a 2-atom Rh cluster on α-cristobalite SiO2(101) with 4.9 NH2 per nm², lowest form found, unreacted with the surface
functional: r²SCAN+rVV10
remark: this method missed its lab check; may include a change of the surface itself; an atom lies within the surface; the surface is metastable, as it has a lower form
energy gain per atom on clustering of isolated adatoms (positive if clustering is favourable): 0.57 eV
energy required to detach a single atom from the cluster onto the bare surface as an isolated adatom: 1.14 eV
per-atom energy with the bulk metal as zero: 2.99 eV
binding energy per atom relative to free atoms (positive = bound): 2.80 eV